First-principles data

| crystal | space group | theory | exciton binding energy Eb (Wannier–Mott model) [eV] | effective Bohr radius of the Mott-Wannier exciton [Å] |
|---|---|---|---|---|
| Ba2NiTiO5 | P4/mmm, tetragonal | the Wannier-Mott model (on r2SCAN's masses and permittivity) | 0.159 | 7.1 |
| K2SbAsSe4 | C2, monoclinic | the Wannier-Mott model (on r2SCAN's masses and permittivity) | 0.121 | 10.3 |
| InAl2AsTe3 | Pmm2, orthorhombic | the Wannier-Mott model (on r2SCAN's masses and permittivity) | 0.021 | 41.0 |
| ZnIn2Te4 (zinc indium telluride) | I-42m, tetragonal | the Wannier-Mott model (on r2SCAN's masses and permittivity) | 0.015 | 55.3 |
| rock salt potassium hydride | - | the Wannier-Mott model (on r2SCAN's masses and permittivity) | 0.705 | 3.9 |
| Ba2MgMoO6 | Fm-3m, cubic | the Wannier-Mott model (on r2SCAN's masses and permittivity) | 0.531 | 3.0 |
| Cs6Te2ClF | Fm-3m, cubic | the Wannier-Mott model (on r2SCAN's masses and permittivity) | 0.202 | 9.8 |